With DFT (PBE), we obtain for a free-standing 2D crystal of SnPtS2Se2 an electron affinity of 4.67 eV.

Calculations on a (010)-oriented surface of Al3PAsSb (No. 44) (t_film = 8.2 Å) with PBE+D3(BJ) yield an electron affinity of 4.29 eV.

Calculations on a film with its surfaces parallel to the (0001) planes of silicon nitride (around 7 angstroms thick, outermost nitrogen swapped out for antimony) with DFT (PBEsol) yield an electron affinity of 3.73 eV.

With revTPSS, we obtain for a free-standing 2D crystal of ordered GeS0.25Te0.75 (remark: doubtful) an electron affinity of 3.38 eV.

Calculations on a (11-20)-oriented surface of ordered Mg0.5Zn0.5Se (No. 160) (t_film = 4.1 Å) with DFT (PBE) yield an electron affinity of 3.39 eV.

Calculations on the (11-20) surface of hexagonal-diamond Ge (P63/mmc) (8.0 Å film, hydrogen-capped) with DFT-LDA yield an electron affinity of 3.26 eV.

Calculations on a film with its surfaces parallel to the (0001) planes of silica (around 7 angstroms thick, outermost oxygen swapped out for selenium) with DFT (PBE) yield an electron affinity of 4.06 eV.

Calculations on a free-standing 2D crystal of BiSbSeTe2 (No. 6) (2 monolayers) with r2SCAN+D3(BJ) (remark: doubtful) yield an electron affinity of 4.39 eV.